Simulation summary

MACE-MPA-0 (machine-learned potential) run on NbMo2Pt [Ama2], (110) surface, 10.2 Å film finished: surface energy = 2.5 J/m2
vdW-DF-cx run on Ba₂CoN₂ (010) [C2/m], 11.2 Å film (remark: doubtful: it includes the strain energy of another functional's geometry) finished: surface energy = 0.9 J/m2